Calculated properties

formula, space group, case, method, remark, result
monoclinic NbBi2LiO6, "Pm, No. 6", "+3% biaxial strain in the (010) plane, other dimensions held", DFT (PBEsol), doubtful, hole effective mass (harmonic mean over directions) 2.917 m₀
triclinic NbTaAl2N4O2, "P1, No. 1", -, DFT (PBE), -, hole effective mass (harmonic mean over directions) 2.295 m₀
monoclinic Zn2SnSeTe2, "Cm, No. 8", -, r2SCAN meta-GGA, -, hole effective mass (harmonic mean over directions) 0.434 m₀
tetragonal NbKO3, "P4mm, No. 99", -, DFT-LDA, doubtful, hole effective mass (harmonic mean over directions) 1.484 m₀
KYSn2O6, Amm2, -, DFT-LDA, -, hole effective mass (harmonic mean over directions) 1.553 m₀
rhombohedral ZrGe5N8, "R-3m, No. 166", -, rev-vdW-DF2, -, hole effective mass (harmonic mean over directions) 0.253 m₀
trigonal Mo3WS7Te, "P3m1, No. 156", -, PBE+D3(BJ), -, hole effective mass (harmonic mean over directions) 1.088 m₀
tetragonal CaS2, "I4/mmm, No. 139", -, PBE+D4, -, hole effective mass (harmonic mean over directions) 0.720 m₀
tetragonal NbTa2K3O9, "P4/mmm, No. 123", +4.5% shear strain between [100] and [001], DFT (PBEsol), doubtful, hole effective mass (harmonic mean over directions) 1.515 m₀
beta-quartz GeO2, "P6222, No. 180", -, DFT-LDA, doubtful, hole effective mass (harmonic mean over directions) 3.711 m₀
tetragonal Al5P4As, "I-4, No. 82", -2% biaxial strain in the (001) plane, DFT (PBE), -, hole effective mass (harmonic mean over directions) 0.337 m₀
cubic KBH4, F-43m, -, WC, -, hole effective mass (harmonic mean over directions) 1.452 m₀
monoclinic VMgAsO6, "Cm, No. 8", +1.5% uniaxial strain along [001], r2SCAN meta-GGA, doubtful, hole effective mass (harmonic mean over directions) 4.085 m₀
orthorhombic TaBiPb2O6, "Amm2, No. 38", +2.4% biaxial strain in the (001) plane, DFT (PBE), -, hole effective mass (harmonic mean over directions) 0.626 m₀; ΔE vs. the undeformed cell 6.686 meV per atom; ⟨σ∥⟩ (tension positive) 2.494 GPa
orthorhombic Mo3WS6Te2, "Imm2, No. 44", -3% biaxial strain in the (010) plane, r2SCAN+D3(BJ), doubtful: the gap is so narrow that the bands may be inverted, hole effective mass (harmonic mean over directions) 1.593 m₀
cubic K2Se, "Fm-3m, No. 225", on the lattice of K2Te, LDA (VWN), doubtful, hole effective mass (harmonic mean over directions) 3.106 m₀